Calculated properties

formula; functional; energy from the start [eV]
Si: the Si(001) surface with 3 N and 2 H added, structure 9e93d3; PBEsol; -2.60
GaN: GaN with 2 N and 2 H added, in charge state +2, structure bc6ea7; r2SCAN; -4.11